DFT results

Li2TaNbO6 in R-3, No. 148 (under uniaxial strain of +4.5% in the [0001] direction, other dimensions fixed) was studied in MACE-MPA-0+D3(BJ) (machine-learned potential), where its energy relative to the unstrained structure equals 16.95 meV per atom and its uniaxial stress (+ tensile, − compressive) equals 11.14 GPa.

β-BiF3 (ε_biax = +2% in the (001) plane, all other strains zero) was studied in PBEsol, where its energy relative to the unstrained structure equals 4.656 meV per atom and its half-trace of the in-plane stress tensor (compression negative) equals 3.216 GPa.

Within PBE, Pt2Ni2GeSi3 in Pm (-0.8% biaxial strain in the (100) plane) (remark: doubtful) is found to have an energy relative to the unstrained structure of 1.483 meV per atom.

Rb4AgFeF8 in C2/m, No. 12 (uniaxial strain ∥ [010]: -1%) was studied in SevenNet-l3i5 (machine-learned potential) (remark: not the ground state), where its energy relative to the unstrained structure equals 0.406 meV per atom and its uniaxial stress (+ tensile, − compressive) equals -0.669 GPa.

Within SevenNet-0 (machine-learned potential), cubic double perovskite Sr2CrReO6 (+1.2% (110) biaxial strain) is found to have an energy relative to the unstrained structure of 1.687 meV per atom and a half-trace of the in-plane stress tensor (compression negative) of 1.912 GPa.

Within PET-OMat-S (machine-learned potential), In3GaAs2Sb2 in R3m (+0.5% uniaxial strain along [11-20]) is found to have an energy relative to the unstrained structure of 0.116 meV per atom and a uniaxial stress (+ tensile, − compressive) of 0.260 GPa.

Within r2SCAN, RbFeF4 in P4/mmm, No. 123 (ε_biax = +3% in the (001) plane, all other strains zero) (remark: doubtful) is found to have an energy relative to the unstrained structure of 14.14 meV per atom.

TiNbRu4IrAl3 in Amm2, No. 38 (-1.5% (100) biaxial strain) was studied in PBEsol, where its energy relative to the unstrained structure equals 8.195 meV per atom and its half-trace of the in-plane stress tensor (compression negative) equals -5.890 GPa.

rock-salt TaC in Fm-3m (+3% uniaxial strain along [001]) was studied in r2SCAN (remark: doubtful), where its energy relative to the unstrained structure equals 21.26 meV per atom.

CdHgZn2Te4 in I-4, No. 82 (uniaxial strain ∥ [110]: +0.75%) was studied in PBEsol, where its energy relative to the unstrained structure equals 0.250 meV per atom and its uniaxial stress (+ tensile, − compressive) equals 0.384 GPa.

A15 Mo3Ir (-1.2% (001) biaxial strain) was studied in MACE-MPA-0 (machine-learned potential), where its energy relative to the unstrained structure equals 6.184 meV per atom and its half-trace of the in-plane stress tensor (compression negative) equals -5.637 GPa.

A 2D sheet of In2SeS (-1.2% equibiaxial in-plane strain) was studied in PET-OMat-S (machine-learned potential), where its energy relative to the unstrained structure equals 2.151 meV per atom and its average in-plane stress σ_2D (+ tensile, − compressive) equals -0.839 N/m.

Within SevenNet-l3i5 (machine-learned potential), BaCu3O4 in Cmmm (+1.2% shear strain between [100] and [001]) is found to have an energy relative to the unstrained structure of 0.138 meV per atom and a tangential stress of 0.237 GPa.

Within LDA, a 2D sheet of ZrTiSn2S8 (-3% equibiaxial in-plane strain) is found to have an energy relative to the unstrained structure of 20.68 meV per atom and an average in-plane stress σ_2D (+ tensile, − compressive) of -3.228 N/m.

Within PET-OMat-S (machine-learned potential), PtNiGeSi in P21, No. 4 (uniaxial strain ∥ [100]: -1.5%) is found to have an energy relative to the unstrained structure of 0.976 meV per atom and a uniaxial stress (+ tensile, − compressive) of -1.399 GPa.

Within PBEsol, spinel MgSc2S4 (+1.5% (001) biaxial strain) is found to have an energy relative to the unstrained structure of 1.911 meV per atom and a half-trace of the in-plane stress tensor (compression negative) of 0.983 GPa.

InGaN2 in P3m1 (+3% biaxial strain in the (11-20) plane, other dimensions held) was studied in GFN1-xTB (tight binding), where its energy relative to the unstrained structure equals 16.16 meV per atom and its half-trace of the in-plane stress tensor (compression negative) equals 5.410 GPa.

Within rigid-ion Morse (force field), ScAlO3 in R32 (-1.5% biaxial strain in the (11-20) plane) is found to have an energy relative to the unstrained structure of 5.829 meV per atom and a half-trace of the in-plane stress tensor (compression negative) of -6.278 GPa.

Within PET-OMAD-S (machine-learned potential), NaAlTe2 in I4/mcm (+4.5% uniaxial strain along [100]) is found to have an energy relative to the unstrained structure of 1.163 meV per atom and a uniaxial stress (+ tensile, − compressive) of 0.320 GPa.

Within PET-OMat-S (machine-learned potential), rhombohedral BaTiO3 (uniaxial strain ∥ [0001]: +2%) is found to have an energy relative to the unstrained structure of 2.976 meV per atom and a uniaxial stress (+ tensile, − compressive) of 3.418 GPa.

Within r2SCAN, Pb2HfTiO6 in Fm-3m, No. 225 (uniaxial strain ∥ [110]: +2.4%) is found to have an energy relative to the unstrained structure of 4.247 meV per atom and a uniaxial stress (+ tensile, − compressive) of 4.610 GPa.

WGeSiO6 in P2 (+1% biaxial strain in the (001) plane) was studied in PET-MAD-S 1.6 (machine-learned potential), where its energy relative to the unstrained structure equals 1.432 meV per atom and its half-trace of the in-plane stress tensor (compression negative) equals 1.473 GPa.

Within PET-OMat-S (machine-learned potential), Hf2Zr5CN6 in Cm, No. 8 (+1.2% (001) biaxial strain) is found to have an energy relative to the unstrained structure of 4.703 meV per atom and a half-trace of the in-plane stress tensor (compression negative) of 5.109 GPa.

Within PET-OMat-S (machine-learned potential), MgCdSSe in R3m (-2.4% uniaxial strain along [0001]) is found to have an energy relative to the unstrained structure of 2.769 meV per atom and a uniaxial stress (+ tensile, − compressive) of -1.380 GPa.